DFT results

Within PBEsol, anatase-type ZrO₂ in I4₁/amd, No. 141 is found to have a static dielectric constant κ of 15.5. When ZrO2 (phase not stated) is measured, the static permittivity is 25 (approximate value).

rutile HfO₂ (+2% biaxial strain in the (001) plane, other dimensions held) was studied in PBE, where its static dielectric constant κ equals 35.8. When unstrained HfO2 (phase not stated) is measured, the static permittivity is 25 (298 K).

Within LDA, CdK₄P₂ in R3̄m, No. 166 (remark: doubtful) is found to have a static dielectric constant κ of 8.1.

Within PBEsol, NaCl-type CsI is found to have a static dielectric constant κ of 5.5. Measurements on CsI (Pm-3m) find a static permittivity of 6.59.

AlAs (+4.5% uniaxial strain along [001], other dimensions held) was studied in PBE, where its static dielectric constant κ equals 12.3. When unstrained AlAs (zincblende, F-43m) is measured, the static permittivity is 10.1 (300 K).

Within PBEsol, ScY2AlN4 in P-42m (remark: doubtful) is found to have a static dielectric constant κ of 12.6.

Within PBEsol, ordered Si₀.₂₅Ge₀.₇₅C in P4̄3m, No. 215 (+1.5% biaxial strain in the (111) plane) is found to have a static dielectric constant κ of 11.1.

Within LDA, SiO2 in P3121 is found to have a static dielectric constant κ of 4.7. As measured, it has a static permittivity of 4.5 (hexagonal, at 1 MHz).

Within LDA, NaI in Fm-3m is found to have a static dielectric constant κ of 6.9. Experiment gives it a static permittivity of 7.28 (298 K).

Within PBE, TiMgO₃ in R3c, No. 161 (on the lattice of MgSiO3) is found to have a static dielectric constant κ of 17.7. In the lab, unstrained TiMgO3 (R-3) shows a static permittivity of 16 (ceramic, at 1 MHz).

Within PBE, ordered Mg₀.₅Cd₀.₂₅Zn₀.₂₅O in P3m1, No. 156 (remark: doubtful) is found to have a static dielectric constant κ of 8.7.

Within r²SCAN+D4, w-BN in P6₃mc, No. 186 (+3% uniaxial strain along [11-20]) is found to have a static dielectric constant κ of 7.0. As measured, unstrained BN (phase not stated) has a static permittivity of 7.1 (298 K, from infrared measurement).

rhombohedral TiBaO₃ (+1% biaxial strain in the (0001) plane) was studied in PBE, where its static dielectric constant κ equals 29.8. In experiments on unstrained TiBaO3 (trigonal, R3m), the static permittivity is 500 (173 to 203 K, approximate, below 1e8 Hz).

Sc4InN5 in C2/m was studied in PBE, where its static dielectric constant κ equals 51.0.

cotunnite-type ThO₂ was studied in r2SCAN, where its static dielectric constant κ equals 36.0. Experimentally, ThO2 (Fm-3m) has a static permittivity of 18.6 (bulk material).

Na₃Cl₂Br in P6̄m2, No. 187 (+3% biaxial strain in the (0001) plane, other dimensions held) was studied in PBEsol, where its static dielectric constant κ equals 7.9.